{"formula": "reactant complex (RC) of the protolysis Ta(CH3O)5(g) + HCl(g) → Ta(CH3O)4Cl(g) + CH3OH(g)", "case": "singlet", "xc": "ωB97X-D3(BJ)", "d(Ta–O) for the bond broken by the reaction [Å]": 1.96, "Mayer bond order for the tantalum–oxygen bond that undergoes cleavage in the reaction": 0.89, "d(H–Cl) for the bond broken by the reaction [Å]": 1.32, "Mayer bond order for the hydrogen–chlorine bond that undergoes cleavage in the reaction": 0.89, "tantalum–chlorine distance for the bond that the reaction forms [Å]": 4.06, "Ta-Cl MBO (bond formed on reaction)": 0.04}